First-principles data

WMo3S4Se4 (space group P-6m2), neutral antisite Se on the Mo sublattice (Se_Mo) (next to 6 S), 36-atom supercell, elemental reference states; TM (remark: doubtful: it includes the strain energy of another functional's geometry); formation energy 5.49 eV
Cu3SiTe4 (space group I-42m), neutral Si vacancy, 32-atom cell; DFT (r2SCAN); mean outward shift of the defect site's first shell of neighbours -0.080 Å; largest shift of a host atom 0.097 Å
Cs2BaCd2Te4 (space group P-1), I substituting for Te (3-fold site), 1 in 12; TPSS (remark: doubtful: it includes the strain energy of another functional's geometry); substitution energy 0.59 eV
K2Li2SeTe (space group P4mm), neutral Te-on-Se antisite, 48-atom cell; DD-r²SCANH; calculated widest gap near the Fermi level 4.314 eV; calculated gap between filled and empty levels 4.314 eV
RhNiCu2 (space group C2/m); DFT (r2SCAN); bulk modulus 206 GPa
Y4SiGeS2 (space group I-4m2); DFT (r2SCAN); lattice constant a 5.714 Å; lattice constant c 11.46 Å
Mo2Se3Te (space group R3m), neutral antisite Mo on the Te sublattice (Mo_Te), 24-atom supercell, elemental reference states; r²SCAN+rVV10; formation energy 4.02 eV
WMo3C4 (space group Pmn21), neutral antisite Mo on the W sublattice (Mo_W), supercell of 32 atoms; mTASK; density of states within about 0.4 eV of the Fermi level 0.186 states/eV per atom
perovskite RbUO3, Na replacing Rb (Na_Rb), 1 out of 8; DFT (PBEsol); calculated widest gap near the Fermi level 2.100 eV; calculated gap between filled and empty levels 0.292 eV
Sr2HgP2 (space group Cmc21), Te substituting for P (8-fold site), 1 in 12; hybrid DFT (HSE06) (remark: doubtful); substitution energy -0.01 eV
Ga2Al5N7 (space group C2/m); SCAN+rVV10 (remark: doubtful: it includes the strain energy of another functional's geometry); formation energy -1.18 eV/atom
MgZnIn (11-20) (space group P-6m2), 6.9 Å thin film; DFT-LDA (remark: doubtful); density of states within about 0.2 eV of the Fermi level 0.467 states/eV per atom
Ru2NiCu (space group P4/mmm), (110) surface, 3.6 Å film; r²SCAN+rVV10; surface energy 2.79 J/m2
KZnP (11-20) (space group P63/mmc), 4.0 Å thin film; hybrid DFT (HSE06); mean distance to the nearest neighbour 2.528 Å; distance between the film's outermost nuclei 4.140 Å; shortest distance between two atoms 2.220 Å
BeZnTe2 (010) (space group Cm), 10.3 Å thin film; DFT (PBEsol); electron affinity 3.60 eV
Ba3CaO4 (space group Pm-3m); HSE12; calculated band gap 3.85 eV